Simulation summary

Within r2SCAN+rVV10, the removal of one surface atom as AlCl2(g) on initially bare Al(110), after adsorbing 17.8 Cl per nm² (0.90 nm² cell) (remark: not checked against measurements; a rebuilt layer, which a real surface needn't reach; an upper bound) is found to have an energy of removal at the most favourable site found, using surface ligands where any are needed of 2.47 eV. Within HSE06//r2SCAN+rVV10, the removal of one surface atom as Ge(g) on bare Ge(100)-p(2×2) buckled-dimer surface (surface unit cell of 1.28 nm²) (remark: not checked against measurements; an upper bound) is found to have an energy of removal at the most favourable site found, using surface ligands where any are needed of 4.93 eV. Within rev-vdW-DF2//r2SCAN+rVV10, the removal of one surface atom as SiBr(g) on Si0.5Ge0.5(100)(2×1) with one H per dimer atom, after H-to-Br exchange of 1.6 H/nm² (surface unit cell of 1.23 nm²) (remark: not checked against measurements; an upper bound; one random arrangement of the alloy) is found to have an energy of removal at the most favourable site found, using surface ligands where any are needed of 5.54 eV. The removal of one surface atom as IrH(g) on clean Ir(111) surface after uptake of 7.9 H atoms/nm² (surface unit cell of 0.76 nm²) was studied in r2SCAN+rVV10 (remark: not checked against measurements; an upper bound), where its energy of removal at the most favourable site found, using surface ligands where any are needed equals 8.18 eV. Within r2SCAN+rVV10, the removal of one surface atom as H2O(g) on aminated monoclinic HfO2(001) (3.8 bridging NH2/nm², 3.8 bridging OH/nm²) after adsorption of 1.9 HCl/nm² (surface unit cell of 1.05 nm²) (remark: not checked against measurements; a rebuilt layer, which a real surface needn't reach; an upper bound; the starting surface has a lower form) is found to have an energy of removal at the most favourable site found, using surface ligands where any are needed of 2.33 eV. The removal of one surface atom as SiBr3(g) on Br adsorbed on clean Si(100)-p(2×2) with tilted dimers, 8.5 atoms/nm² (surface unit cell of 1.18 nm²) was studied in rev-vdW-DF2//r2SCAN+rVV10 (remark: not checked against measurements; a rebuilt layer, which a real surface needn't reach; an upper bound), where its energy of removal at the most favourable site found, using surface ligands where any are needed equals 2.28 eV. Within rev-vdW-DF2//r2SCAN+rVV10, the removal of one surface atom as PF3(g) on F/InP(110) with 4.1 F atoms nm⁻² adsorbed on the originally clean surface (surface unit cell of 1.47 nm²) (remark: not checked against measurements; a rebuilt layer, which a real surface needn't reach; an upper bound) is found to have an energy of removal at the most favourable site found, using surface ligands where any are needed of 0.39 eV. Within rev-vdW-DF2//r2SCAN+rVV10, the removal of one surface atom as MgCl2(g) on initially bare MgO(100), after adsorbing 8.5 HCl per nm² (1.41 nm² cell) (remark: not checked against measurements; a rebuilt layer, which a real surface needn't reach; an upper bound) is found to have an energy of removal at the most favourable site found, using surface ligands where any are needed of 3.24 eV. The removal of one surface atom as W(g) on clean W(110) surface after uptake of 14.2 H atoms/nm² (surface unit cell of 0.85 nm²) was studied in r2SCAN+rVV10 (remark: not checked against measurements; an upper bound), where its energy of removal at the most favourable site found, using surface ligands where any are needed equals 9.80 eV. Within rev-vdW-DF2//r2SCAN+rVV10, the removal of one surface atom as AlF3(g) on AlN(10-10), with one NH2 on each top Al and one H on each top N, after replacing 4.3 NH2 per nm² by F (surface unit cell of 0.93 nm²) (remark: not checked against measurements; an upper bound) is found to have an energy of removal at the most favourable site found, using surface ligands where any are needed of 7.18 eV. Within r2SCAN+rVV10, the removal of one surface atom as H2O(g) on (0001) face of low quartz (SiO2), initially adsorbate-free and closed by Si–O–Si linkages, with HBr adsorbed to an areal density of 4.9 nm⁻² (surface unit cell of 1.44 nm²) (remark: not checked against measurements; a rebuilt layer, which a real surface needn't reach; an upper bound) is found to have an energy of removal at the most favourable site found, using surface ligands where any are needed of 1.05 eV. The removal of one surface atom as CuO(g) on clean Cu(111) surface after uptake of 13.7 O atoms/nm² (surface unit cell of 0.66 nm²) was studied in r2SCAN+rVV10 (remark: not checked against measurements; a rebuilt layer, which a real surface needn't reach; an upper bound; r2SCAN+rVV10's magnetism here may be an artefact), where its energy of removal at the most favourable site found, using surface ligands where any are needed equals 5.67 eV. Within RPBE//r2SCAN+rVV10, the removal of one surface atom as GaF3(g) on HF/GaN(10-10) (9.1 molecules nm⁻² adsorbed on the clean surface) (surface unit cell of 0.99 nm²) (remark: not checked against measurements; a rebuilt layer, which a real surface needn't reach; an upper bound) is found to have an energy of removal at the most favourable site found, using surface ligands where any are needed of 1.64 eV. Within HSE06//r2SCAN+rVV10, the removal of one surface atom as ZnF2(g) on initially bare amorphous InGaZnO4 surface at an adsorbed HF coverage of 1.7 nm⁻² (surface unit cell of 1.16 nm²) (remark: not checked against measurements; a rebuilt layer, which a real surface needn't reach; an upper bound; one patch of a glass that a learned potential made) is found to have an energy of removal at the most favourable site found, using surface ligands where any are needed of 4.54 eV. Within rev-vdW-DF2//r2SCAN+rVV10, the removal of one surface atom as PtBr4(g) on clean Pt(111) surface after uptake of 15.0 Br atoms/nm² (surface unit cell of 0.80 nm²) (remark: not checked against measurements; a rebuilt layer, which a real surface needn't reach; an upper bound) is found to have an energy of removal at the most favourable site found, using surface ligands where any are needed of 2.81 eV. Within rev-vdW-DF2//r2SCAN+rVV10, the removal of one surface atom as MoBr4(g) on clean Mo(110) surface after uptake of 7.2 Br atoms/nm² (surface unit cell of 0.84 nm²) (remark: not checked against measurements; an upper bound) is found to have an energy of removal at the most favourable site found, using surface ligands where any are needed of 8.99 eV. The removal of one surface atom as Ti(g) on initially bare TiN(111), ending in Ti, after replacing 1.1 N per nm² by 3 Cl each (surface unit cell of 0.93 nm²) was studied in rev-vdW-DF2//r2SCAN+rVV10 (remark: not checked against measurements; an upper bound; its electronic state is in doubt), where its energy of removal at the most favourable site found, using surface ligands where any are needed equals 6.45 eV. Within r2SCAN+rVV10, the removal of one surface atom as NiF2(g) on F-adsorbed NiSi(010) (7.1 atoms/nm² on the bare surface, Pnma setting with b shortest) (surface unit cell of 1.13 nm²) (remark: not checked against measurements; a rebuilt layer, which a real surface needn't reach; an upper bound; the starting surface has a lower form) is found to have an energy of removal at the most favourable site found, using surface ligands where any are needed of 6.51 eV. Within HSE06//r2SCAN+rVV10, the removal of one surface atom as H2O(g) on amorphous Al2O3 with OH (rearranged, 5.4 HCl adsorbed per nm²) (surface unit cell of 1.11 nm²) (remark: not checked against measurements; a rebuilt layer, which a real surface needn't reach; an upper bound; one patch of a glass that a learned potential made) is found to have an energy of removal at the most favourable site found, using surface ligands where any are needed of 0.78 eV. The removal of one surface atom as RuO4(g) on initially bare Ru(0001), after adsorbing 11.9 O per nm² (0.76 nm² cell) was studied in rev-vdW-DF2//r2SCAN+rVV10 (remark: not checked against measurements; an upper bound), where its energy of removal at the most favourable site found, using surface ligands where any are needed equals 7.47 eV. The removal of one surface atom as ZnBr2(g) on initially bare wurtzite ZnO(10-10), after adsorbing 4.5 HBr per nm² (1.34 nm² cell) was studied in RPBE//r2SCAN+rVV10 (remark: not checked against measurements; an upper bound), where its energy of removal at the most favourable site found, using surface ligands where any are needed equals 1.82 eV. The removal of one surface atom as GaF3(g) on hydroxylated β-Ga2O3(010), with 5.8 terminal OH and 5.8 bridging OH per nm², after replacing 5.8 OH per nm² by F (1.37 nm² cell) was studied in rev-vdW-DF2//r2SCAN+rVV10 (remark: not checked against measurements; an upper bound), where its energy of removal at the most favourable site found, using surface ligands where any are needed equals 4.41 eV. The removal of one surface atom as SiF(g) on 4H-SiC(0001), with one H on each top Si atom, after replacing 12.2 H per nm² by F (0.98 nm² cell) was studied in r2SCAN+rVV10 (remark: not checked against measurements; a rebuilt layer, which a real surface needn't reach; an upper bound; on the hexagonally stacked one of this polytype's two terraces), where its energy of removal at the most favourable site found, using surface ligands where any are needed equals 9.62 eV. Within RPBE//r2SCAN+rVV10, the removal of one surface atom as NH3(g) on (0001) face of β-Si3N4 (6.0 NH2 + 6.0 NH per nm²) after adsorption of 4.0 HCl per nm² (surface unit cell of 1.50 nm²) (remark: not checked against measurements; an upper bound) is found to have an energy of removal at the most favourable site found, using surface ligands where any are needed of 0.06 eV.